{"compound": "free-standing HfO2 slab (parent phase: tetragonal P42/nmc, orientation: (101), cation layers: 5)", "system": "H2O adsorbed on both surfaces at 3 per 45 Å² each, indexed to lattice parameters 3.6, 3.6 and 5.2 Å", "method": "one-shot HSE06 on r2SCAN+rVV10 orbitals and geometries", "remark": "not checked against measurements; it may have no barrier to the lower form; sensitive to the arrangement of H; only metastable; the k-mesh can miss a band edge", "ionization energy averaged over both surfaces [eV]": 7.19, "electron affinity averaged over both surfaces [eV]": 0.86, "calculated band-gap energy (counting any surface states) [eV]": 6.33}
{"compound": "a free-standing (100) film of 6 cation layers cut from monoclinic (P21/c) Hf0.5Zr0.5O2", "system": "Hf and Zr in alternate planes, with 2 × (O replaced by 2 F) on each face per 27 Å² cell", "method": "r2SCAN+rVV10", "remark": "the same calculation in HSE06 missed its lab check; the k-mesh can miss a band edge", "depth of the bulk valence band maximum below the average of the two surface vacuum levels [eV]": 7.64}
{"compound": "free-standing ZrO2 slab (parent phase: tetragonal P42/nmc, orientation: (001), cation layers: 6)", "system": "-3% biaxially strained bare slab, indexed to a 3.6 × 3.6 × 5.2 Å cell", "method": "one-shot HSE06 on r2SCAN+rVV10 orbitals and geometries", "remark": "not checked against measurements; the k-mesh can miss a band edge", "ionization energy averaged over both surfaces [eV]": 8.76, "electron affinity averaged over both surfaces [eV]": 3.31, "calculated band-gap energy (counting any surface states) [eV]": 5.45}